WC predicts that MoVFeAl (P4mm) (on the lattice of MoMnFeAl) has a magnetic moment of 0.44 μB/atom.

r2SCAN+rVV10 gives rhombohedral RuAlCl6 (R-3m) (-2% [0001] uniaxial strain) (remark: not the ground state) a magnetic moment of 0.00 μB/atom.

hybrid DFT (HSE06) gives tetragonal Fe4Pt5 (I4/mmm) a magnetic moment of 1.78 μB/atom.

HISS gives monoclinic Sc4Zr3TiIn4 (C2/m) a magnetic moment of 0.64 μB/atom.